Crystal  Space group  Case  Method  Theoretical direct gap Eg^dir [eV]
rhombohedral ScSiS3  R-3  no spin  GGA-PBE  1.31